Calculations on VMo3 (space group Fm-3m) with PET-OMAD-S (machine-learned potential) yield an aggregate shear-wave velocity VS of 2.938 km/s and an elastic Debye temperature θD of 401.2 K. Calculations on CdIn₂GeSb₂As₂ (space group Fmm2, #42) with SG4 yield an aggregate shear-wave velocity VS of 1.962 km/s and an elastic Debye temperature θD of 211.5 K. Calculations on TiIrRhPt (space group Pmmm, #47) with DFT-PBEsol yield an aggregate shear-wave velocity VS of 3.320 km/s and an elastic Debye temperature θD of 453.8 K. Calculations on ordered Ge₀.₁Si₀.₉ (space group I-4, #82) with DFT-PBEsol yield an aggregate shear-wave velocity VS of 4.781 km/s and an elastic Debye temperature θD of 577.8 K. Calculations on LiSrBi (space group P63/mmc) with SOGGA11 yield an aggregate shear-wave velocity VS of 2.093 km/s and an elastic Debye temperature θD of 220.0 K. Calculations on CsNaMoCl6 (space group P312) with DFT-PBEsol yield an aggregate shear-wave velocity VS of 1.100 km/s and an elastic Debye temperature θD of 115.0 K. Calculations on ordered Rb₀.₂Cs₀.₄K₀.₄F (space group C2/m, #12) with DFT-HSE06 yield an aggregate shear-wave velocity VS of 1.863 km/s and an elastic Debye temperature θD of 215.8 K. Calculations on LaSeS (space group Cm, #8) with DFT-PBEsol yield an aggregate shear-wave velocity VS of 2.038 km/s and an elastic Debye temperature θD of 226.7 K. Calculations on La₂Pd₂Ge (space group Immm, #71) with DFT-PBEsol yield an aggregate shear-wave velocity VS of 1.874 km/s and an elastic Debye temperature θD of 224.3 K. Calculations on Co₃SiAl₂ (space group P4/mmm, #123) with DFT-PBEsol yield an aggregate shear-wave velocity VS of 4.034 km/s and an elastic Debye temperature θD of 602.0 K. Calculations on CaLaAgSeTe₂ (space group Cmcm, #63) with DFT-PBEsol yield an aggregate shear-wave velocity VS of 1.833 km/s and an elastic Debye temperature θD of 200.7 K. Calculations on MoCo₄Al₃ (space group P4/mmm, #123) with DFT-HSE06 yield an aggregate shear-wave velocity VS of 3.785 km/s and an elastic Debye temperature θD of 537.3 K. With DFT-r2SCAN, we obtain for HfPtSi (space group Imm2) an aggregate shear-wave velocity VS of 2.524 km/s and an elastic Debye temperature θD of 330.2 K. Calculations on Cd₂Mg₃ZnTe₆ (space group P1, #1) with PET-OMat-S (machine-learned potential) yield an aggregate shear-wave velocity VS of 1.717 km/s and an elastic Debye temperature θD of 176.5 K. With DFT-PBEsol, we obtain for Mg2ZnCdTi2O8 (space group Imm2) an aggregate shear-wave velocity VS of 3.489 km/s and an elastic Debye temperature θD of 521.2 K. With DFT-PBEsol, we obtain for BaCoNiAs₂ (space group I-4m2, #119) an aggregate shear-wave velocity VS of 2.070 km/s and an elastic Debye temperature θD of 258.6 K. With N12, we obtain for SrAg₂Se₂ (space group I4/mmm, #139) an aggregate shear-wave velocity VS of 1.665 km/s and an elastic Debye temperature θD of 196.2 K. With DFT-PBEsol, we obtain for BaNi₂Ge₂O₇ (space group I4/mmm, #139) (remark: not the ground state) an aggregate shear-wave velocity VS of 3.679 km/s and an elastic Debye temperature θD of 554.6 K. With PET-OMat-S (machine-learned potential), we obtain for Mg2ZnC3N6 (space group C2/m) an aggregate shear-wave velocity VS of 3.170 km/s and an elastic Debye temperature θD of 475.8 K. With PET-OMat-S (machine-learned potential), we obtain for Sc6Co3NiZn2 (space group I4mm) an aggregate shear-wave velocity VS of 2.796 km/s and an elastic Debye temperature θD of 365.5 K. Calculations on Ni₃Au₃Pd₂ (space group C222, #21) with PET-OMat-S (machine-learned potential) yield an aggregate shear-wave velocity VS of 1.555 km/s and an elastic Debye temperature θD of 214.1 K. With PET-OMat-S (machine-learned potential), we obtain for BaBiSbO₆ (space group P312, #149) an aggregate shear-wave velocity VS of 2.424 km/s and an elastic Debye temperature θD of 311.3 K. Calculations on CsBeAs (space group P4/nmm, #129) with DFT-PBEsol yield an aggregate shear-wave velocity VS of 1.570 km/s and an elastic Debye temperature θD of 174.0 K. With DFT-PBEsol, we obtain for Sc₅GaN₆ (space group Cm, #8) an aggregate shear-wave velocity VS of 3.447 km/s and an elastic Debye temperature θD of 483.1 K. Calculations on ZnBr₃ (space group C2, #5) with DFT-HSE06 yield an aggregate shear-wave velocity VS of 0.976 km/s and an elastic Debye temperature θD of 96.29 K. With DFT-r2SCAN, we obtain for Mg₂ZnCd₃Se₄Te₂ (space group P1, #1) an aggregate shear-wave velocity VS of 1.862 km/s and an elastic Debye temperature θD of 202.8 K. Calculations on Zr₃SnO₈ (space group Immm, #71) with DFT-PBEsol yield an aggregate shear-wave velocity VS of 4.032 km/s and an elastic Debye temperature θD of 575.9 K. Calculations on aluminum niobate (space group P2/c, #13) with DFT-PBEsol yield an aggregate shear-wave velocity VS of 4.254 km/s and an elastic Debye temperature θD of 657.1 K. Calculations on Ba4TeSeH4 (space group Cmmm) with DFT-PBEsol yield an aggregate shear-wave velocity VS of 1.835 km/s and an elastic Debye temperature θD of 209.9 K. Calculations on KRbMg3GeP4 (space group P2) with PET-MAD-S 1.6 (machine-learned potential) yield an aggregate shear-wave velocity VS of 2.509 km/s and an elastic Debye temperature θD of 282.2 K. Calculations on La₂AuGe (space group Amm2, #38) with DFT-HSE06 yield an aggregate shear-wave velocity VS of 1.912 km/s and an elastic Debye temperature θD of 209.7 K. With MACE-MPA-0 (machine-learned potential), we obtain for ordered Hg₀.₂₅Mg₀.₇₅Te₀.₅Se₀.₅ (space group Cmm2, #35) an aggregate shear-wave velocity VS of 1.789 km/s and an elastic Debye temperature θD of 189.0 K.